| formula | system | theory | rise of the F (at 7.8 fs) [Å] | rise of the F (at 17.3 fs) [Å] | rise of the F (at 27.1 fs) [Å] | rise of the F (at 41.23 fs) [Å] | rise of the F (at 57.56 fs) [Å] |
|---|---|---|---|---|---|---|---|
| bare buckled-dimer Ge(100)-p(2×2) + F (1.6 nm⁻²) | recoil ejection of F from the surface, kick along the outward normal to the F atom, which has 1 F-Ge bond to the surface and is outermost, 1.28 nm² cell at 0 K, one trajectory after a recoil of 5.173 eV | r2SCAN molecular dynamics | 0.53 | 1.06 | 1.50 | 2.03 | 2.55 |